DFT results

With r2SCAN meta-GGA, we obtain for an AgAlAu4Mg2(11-20) slab in R-3m, no. 166 (6.8 Å film) a γ_surf of 0.93 J m⁻².

With PET-MAD-S 1.6 (machine-learned potential), we obtain for the (10-10) surface of ScZr8 in P6/mmm (14.9 Å film) a γ_surf of 1.95 J m⁻².

Calculations on a Ge4HfTi(110) slab in C2/m, no. 12 (11.8 Å film) with DFT-LDA (remark: doubtful: it includes the strain energy of another functional's geometry) yield a γ_surf of 1.46 J m⁻².

Calculations on a CeRu4Sn6(001) slab in I-42m, no. 121 (14.6 Å film) with SevenNet-0 (machine-learned potential) yield a γ_surf of 0.78 J m⁻².

With PET-OMat-S (machine-learned potential), we obtain for a GeRh2(100) slab in Pnma, no. 62 (5.4 Å film) a γ_surf of 1.60 J m⁻².

With BLYP, we obtain for the (10-10) surface of BaRh2Sn in P63/mmc (3.9 Å film) (remark: doubtful: it includes the strain energy of another functional's geometry) a γ_surf of 0.94 J m⁻².

Calculations on a Co3FePd3(010) slab in Imm2, no. 44 (8.9 Å film) with EAM (force field) yield a γ_surf of 1.82 J m⁻².

With MACE-MPA-0 (machine-learned potential), we obtain for a La2Pd2Te(100) slab in P4/mbm, no. 127 (11.7 Å film) a γ_surf of 0.71 J m⁻².